Simulation summary

ωB97M-V//ωB97X-D3(BJ) gives the gas-phase dissociation TeEt2 → TeEt + C2H5 (remark: not checked against measurements) a bond cleavage energy at 0 K of 2.11 eV. r2SCAN-D4//ωB97X-D3(BJ) predicts that the gas-phase dissociation Al(C5Me5)Me → AlMe + C5Me5 (remark: not checked against measurements) has a bond cleavage energy at 0 K of 2.03 eV. PBE0-D3(BJ)//ωB97X-D3(BJ) gives the gas-phase dissociation GaCl2(NH2) → GaCl2 + NH2 (remark: not checked against measurements) a bond cleavage energy at 0 K of 3.54 eV. r2SCAN-D4//ωB97X-D3(BJ) gives RuF3(OH)(g) dissociating to RuF3(g) and OH(g) (remark: not checked against measurements; a ground state's spin is unsure) a bond cleavage energy at 0 K of 3.13 eV. r2SCAN-D4//ωB97X-D3(BJ) gives AlCl(OH)2(g) dissociating to AlCl(OH)(g) and OH(g) (remark: not checked against measurements) a bond cleavage energy at 0 K of 5.25 eV. PBE0-D3(BJ)//ωB97X-D3(BJ) gives Mo(CO)4(PF3)(g) dissociating to Mo(CO)3(PF3)(g) and CO(g) (remark: not checked against measurements) a bond cleavage energy at 0 K of 1.74 eV. r2SCAN-D4//ωB97X-D3(BJ) gives the vapor-phase elimination of atomic H from Nb(O)H3 to give Nb(O)H2 (remark: not checked against measurements) a bond cleavage energy at 0 K of 2.88 eV. r2SCAN-D4//ωB97X-D3(BJ) predicts that the vapor-phase elimination of atomic Br from MoClBr to give MoCl (remark: not checked against measurements) has a bond cleavage energy at 0 K of 3.39 eV. ωB97M-V//ωB97X-D3(BJ) predicts that AlH3(C2H4)(g) dissociating to AlH3(g) and C2H4(g) (remark: not checked against measurements) has a bond cleavage energy at 0 K of 0.43 eV. B2GP-PLYP-D3(BJ)//ωB97X-D3(BJ) predicts that the vapor-phase elimination of atomic Cl from TiOCl2 to give TiOCl (remark: not checked against measurements) has a bond cleavage energy at 0 K of 4.73 eV. CCSD(T)//ωB97X-D3(BJ) gives SiCl2(CO)(g) dissociating to SiCl2(g) and CO(g) (remark: not checked against measurements) a bond cleavage energy at 0 K of 0.03 eV. CCSD(T)//ωB97X-D3(BJ) gives the gas-phase dissociation B(iPr)Cl2 → BCl2 + iPr (remark: not checked against measurements) a bond cleavage energy at 0 K of 4.25 eV. CCSD(T)//ωB97X-D3(BJ) gives RuF2(CO)2(g) dissociating to RuF2(CO)(g) and CO(g) (remark: not checked against measurements; a ground state's spin is unsure) a bond cleavage energy at 0 K of 1.31 eV. r2SCAN-D4//ωB97X-D3(BJ) predicts that the gas-phase dissociation InMe2(OPh) → InMe2 + OPh (remark: not checked against measurements) has a bond cleavage energy at 0 K of 2.71 eV. ωB97M-V//ωB97X-D3(BJ) gives the gas-phase dissociation Mg(NH2)(OiPr) → Mg(NH2) + OiPr (remark: not checked against measurements) a bond cleavage energy at 0 K of 4.20 eV. r2SCAN-D4//ωB97X-D3(BJ) predicts that the gas-phase dissociation Cu(OH)(dmap) → Cu(dmap) + OH (dmap: 1-dimethylamino-2-propoxo) (remark: not checked against measurements) has a bond cleavage energy at 0 K of 3.64 eV. B2GP-PLYP-D3(BJ)//ωB97X-D3(BJ) predicts that the gas-phase dissociation GeCl2(NCMe) → GeCl(NCMe) + Cl (NCMe: acetonitrile) (remark: not checked against measurements) has a bond cleavage energy at 0 K of 4.01 eV. r2SCAN-D4//ωB97X-D3(BJ) gives the gas-phase dissociation PH2(SiH3) → PH2 + SiH3 (remark: not checked against measurements) a bond cleavage energy at 0 K of 2.82 eV. B2GP-PLYP-D3(BJ)//ωB97X-D3(BJ) predicts that the gas-phase dissociation MoF5(OH) → MoF4(OH) + F (remark: not checked against measurements) has a bond cleavage energy at 0 K of 3.55 eV. r2SCAN-D4//ωB97X-D3(BJ) predicts that the vapor-phase elimination of atomic Cl from AlHCl2 to give AlHCl (remark: not checked against measurements) has a bond cleavage energy at 0 K of 4.97 eV. ωB97M-V//ωB97X-D3(BJ) predicts that the gas-phase dissociation GaMe(OEt) → Ga(OEt) + CH3 (remark: not checked against measurements) has a bond cleavage energy at 0 K of 0.85 eV. B2GP-PLYP-D3(BJ)//ωB97X-D3(BJ) predicts that the gas-phase dissociation Sn(NEtMe) → Sn + NEtMe (remark: not checked against measurements; an atom's spin-orbit lowering may be too small) has a bond cleavage energy at 0 K of 2.58 eV. ωB97M-V//ωB97X-D3(BJ) gives the vapor-phase elimination of atomic F from WF2(OH) to give WF(OH) (remark: not checked against measurements; a ground state's spin is unsure) a bond cleavage energy at 0 K of 5.18 eV. PBE0-D3(BJ)//ωB97X-D3(BJ) predicts that the gas-phase dissociation BH2(OSiMe3) → BH(OSiMe3) + H (remark: not checked against measurements) has a bond cleavage energy at 0 K of 4.16 eV.